Simulation summary

Task: estimate the RPBE on rescaled rev-vdW-DF2 geometries result for one iodine atom incorporated on the tantalum sublattice of TaSi₂ at 0.8 Å below the silicon-terminated (101̄2) face (iodine relaxes away from the ideal site) (remark: the same calculation in rev-vdW-DF2 missed its lab check on pure metals; a host atom moved far off its site).
Answer: I-for-Ta substitutional energy with μ(I) = E(HI, gas) − ½E(H₂, gas) and μ(Ta) = E(solid Ta) per atom 1.17 eV

Q: What does rev-vdW-DF2 give for one zinc atom incorporated on the niobium sublattice of NbSi₂ at 0.7 Å below the silicon-terminated (101̄2) face (remark: this method missed its lab check on pure metals)?
A: The substitutional formation energy E_form (Zn supplied by solid zinc, Nb removed to solid niobium) is 1.66 eV and the segregation energy relative to the equivalent site 4.1 Å below the surface (negative if this site is favored) is -1.95 eV.

Q: What does rev-vdW-DF2 give for the Sn_Mo defect 2.5 Å below the Mo(111) surface (remark: this method missed its lab check on pure metals)?
A: The E_sub (Sn replacing Mo, solid α-Sn and solid Mo references) is 1.27 eV and the segregation energy relative to the equivalent site 5.2 Å below the surface (negative if this site is favored) is 0.18 eV.

Q: What does rev-vdW-DF2 give for Ni-terminated δ-Ni₂Si(100) with I substituted for one Si atom 3.1 Å below the surface (c > a > b cell setting) (remark: this method missed its lab check on pure metals; the clean slab may be magnetic; metastable, as a structure with a displaced host atom lies lower)?
A: The I-for-Si substitutional energy with μ(I) = E(HI, gas) − ½E(H₂, gas) and μ(Si) = E(solid Si) per atom is 3.82 eV.

Q: What does r2SCAN+rVV10 on rescaled rev-vdW-DF2 geometries give for zinc replacing one host atom in the outermost plane of the palladium (111) surface (remark: the same calculation in rev-vdW-DF2 missed its lab check on pure metals)?
A: The substitutional formation energy E_form (Zn supplied by solid zinc, Pd removed to solid palladium) is -1.57 eV and the segregation energy relative to the equivalent site 4.5 Å below the surface (negative if this site is favored) is 0.02 eV.

Task: estimate the BEEF-vdW on rescaled rev-vdW-DF2 geometries result for Nb in place of one Si atom 6.1 Å below the Si-terminated CoSi2(111) surface (remark: the same calculation in rev-vdW-DF2 missed its lab check on pure metals; the thin clean slab is slightly more stable with its upper planes slid).
Answer: substitutional formation energy E_form (Nb supplied by solid niobium, Si removed to solid silicon) 0.50 eV

Q: What does r2SCAN+rVV10 on rescaled rev-vdW-DF2 geometries give for O in place of one Ni atom in the top plane of the ferromagnetic Ni(111) surface (oxygen relaxes away from the ideal site) (remark: the same calculation in rev-vdW-DF2 missed its lab check on pure metals; metastable, as the impurity lies lower away from the site)?
A: The reaction energy for replacing one Ni with O, consuming H₂O(g) and forming H₂(g) and ferromagnetic Ni(s) is 1.38 eV and the segregation energy relative to the equivalent site 4.0 Å below the surface (negative if this site is favored) is -1.63 eV.

Q: What does RPBE on rescaled rev-vdW-DF2 geometries give for Ir in place of one Al atom 2.5 Å below the Al/Sc-terminated Al3Sc(111) surface (remark: the same calculation in rev-vdW-DF2 missed its lab check on pure metals)?
A: The substitutional formation energy E_form (Ir supplied by solid iridium, Al removed to solid aluminum) is -0.86 eV and the segregation energy relative to the equivalent site 4.9 Å below the surface (negative if this site is favored) is 0.11 eV.

Task: estimate the r2SCAN+rVV10 on rescaled rev-vdW-DF2 geometries result for the NiAl(110) slab with one B atom substituted at the Ni site 4.2 Å below its Al/Ni-terminated surface (remark: the same calculation in rev-vdW-DF2 missed its lab check on pure metals).
Answer: energy to replace one nickel atom with boron, referred to gaseous BH₃ less 3/2 H₂ and to ferromagnetic solid nickel 1.80 eV

Q: What does r2SCAN+rVV10 on rescaled rev-vdW-DF2 geometries give for one antimony atom incorporated on the ruthenium sublattice of RuAl at 4.3 Å below the aluminum-terminated (100) face (remark: the same calculation in rev-vdW-DF2 missed its lab check on pure metals)?
A: The E_form(Sb_Ru) with respect to SbH₃(g) − 3/2 H₂(g) and solid Ru is 0.14 eV.

Task: estimate the rev-vdW-DF2 result for iodine replacing one host atom in the outermost plane of the tungsten (110) surface (iodine relaxes away from the ideal site) (remark: this method missed its lab check on pure metals).
Answer: I-for-W substitutional energy with μ(I) = E(HI, gas) − ½E(H₂, gas) and μ(W) = E(solid W) per atom -1.29 eV and segregation energy relative to the equivalent site 4.4 Å below the surface (negative if this site is favored) -5.89 eV

Task: estimate the RPBE on rescaled rev-vdW-DF2 geometries result for one B atom filling a single Ni vacancy 0.1 Å beneath the Ni/Si-terminated (010) facet of NiSi (c > a > b cell setting) (remark: the same calculation in rev-vdW-DF2 missed its lab check on pure metals).
Answer: energy to replace one nickel atom with boron, referred to gaseous BH₃ less 3/2 H₂ and to ferromagnetic solid nickel 0.75 eV and segregation energy relative to the equivalent site 5.0 Å below the surface (negative if this site is favored) -1.25 eV

Task: estimate the rev-vdW-DF2 result for arsenic replacing one host atom in the outermost plane of the rhodium (110) surface (remark: this method missed its lab check on pure metals).
Answer: E_form(As_Rh) with respect to AsH₃(g) − 3/2 H₂(g) and solid Rh -2.96 eV and segregation energy relative to the equivalent site 5.2 Å below the surface (negative if this site is favored) -2.01 eV

Task: estimate the RPBE on rescaled rev-vdW-DF2 geometries result for Mo_Si in MoSi₂(112) (tetragonal phase, Si termination, depth 4.4 Å) (remark: the same calculation in rev-vdW-DF2 missed its lab check on pure metals).
Answer: substitutional formation energy E_form (Mo supplied by solid molybdenum, Si removed to solid silicon) 2.18 eV

Task: estimate the BEEF-vdW on rescaled rev-vdW-DF2 geometries result for a substitutional gallium impurity on a host site 3.9 Å below the stepped (101̄5) face of ruthenium (remark: the same calculation in rev-vdW-DF2 missed its lab check on pure metals).
Answer: E_form(Ga_Ru) with respect to GaH₃(g) − 3/2 H₂(g) and solid Ru -1.50 eV

Q: What does RPBE on r2SCAN geometries give for Mo substituted at the Ta position in non-crystalline Ta₅₀N₃₂O₁₈ (site average) (remark: not checked against measurements; a learned potential made the glass)?
A: The substitutional formation energy referenced to bulk Mo and bulk Ta is 0.65 eV.

Task: estimate the RPBE on rescaled rev-vdW-DF2 geometries result for the Ag_Cu defect 2.1 Å below the Cu(111) surface (remark: the same calculation in rev-vdW-DF2 missed its lab check on pure metals).
Answer: substitutional formation energy E_form (Ag supplied by solid silver, Cu removed to solid copper) 0.45 eV and segregation energy relative to the equivalent site 4.1 Å below the surface (negative if this site is favored) 0.00 eV

Q: What does RPBE on rescaled rev-vdW-DF2 geometries give for one N atom filling a single Si vacancy 5.0 Å beneath the Si/Ti-terminated (210) facet of TiSi (axes b < c < a) (remark: the same calculation in rev-vdW-DF2 missed its lab check on pure metals)?
A: The E_form(N_Si) with respect to NH₃(g) − 3/2 H₂(g) and solid Si is 1.82 eV.

Task: estimate the rev-vdW-DF2 result for one As-for-Si substitution 2.7 Å deep in IrSi(011) with Si termination (c > a > b cell setting) (remark: this method missed its lab check on pure metals).
Answer: E_form(As_Si) with respect to AsH₃(g) − 3/2 H₂(g) and solid Si 0.35 eV

Task: estimate the RPBE on rescaled rev-vdW-DF2 geometries result for magnesium replacing one host atom in the outermost plane of the niobium (110) surface (remark: the same calculation in rev-vdW-DF2 missed its lab check on pure metals).
Answer: substitutional formation energy E_form (Mg supplied by solid magnesium, Nb removed to solid niobium) -0.15 eV and segregation energy relative to the equivalent site 4.6 Å below the surface (negative if this site is favored) -0.93 eV

Q: What does BEEF-vdW on rescaled rev-vdW-DF2 geometries give for carbon incorporated at one Al lattice site 4.7 Å beneath the Al-terminated (001) surface of CuAl₂ (θ) (carbon relaxes away from the ideal site) (remark: the same calculation in rev-vdW-DF2 missed its lab check on pure metals)?
A: The substitutional defect formation energy (μ_C from gaseous CH₄ minus 2 H₂, μ_Al from bulk solid Al) is 3.63 eV.

Task: estimate the RPBE on rescaled rev-vdW-DF2 geometries result for a substitutional hafnium impurity on a host site 4.6 Å below the stepped (211) face of iridium (remark: the same calculation in rev-vdW-DF2 missed its lab check on pure metals).
Answer: substitutional formation energy E_form (Hf supplied by solid hafnium, Ir removed to solid iridium) -2.14 eV

Q: What does rev-vdW-DF2 give for one Sn-for-Si substitution 3.1 Å deep in C54-type TiSi₂(111) with Si termination (axis convention a < b < c) (remark: this method missed its lab check on pure metals; the clean surface is partly reconstructed)?
A: The E_sub (Sn replacing Si, solid α-Sn and solid Si references) is 1.21 eV and the segregation energy relative to the equivalent site 4.4 Å below the surface (negative if this site is favored) is -0.09 eV.

Q: What does RPBE on r2SCAN geometries give for Rh substituted at the Ru position in non-crystalline Ru₈₀P₂₀ (site average) (remark: not checked against measurements; a learned potential made the glass)?
A: The substitutional formation energy referenced to bulk Rh and bulk Ru is -0.18 eV.